The reaction Ru(tmm)(CO)3 → Ru(tmm)(CO)2* + CO* (Ru(tmm)(CO)3 = tricarbonyl(trimethylenemethane)ruthenium) at a full inhibitor layer of pentanenitrile (bound by BuCN → C5H8N* + ½ H2; 2.5 per nm²), less one molecule per cell, on clean Ru(0001) (slab cell with a surface area of 1.57 nm²) was studied in optB88-vdW//r2SCAN+rVV10 (remark: not checked against measurements; the inhibitors move aside, over an unknown barrier), where its reaction energy (from the separated reactants to the adsorbed products) equals -2.72 eV.
Within r2SCAN+rVV10//rev-vdW-DF2, the reaction C2H6* → C2H5* + H* on Mo(111) (remark: not checked against measurements) is found to have a reaction energy (each species adsorbed separately) of -0.52 eV.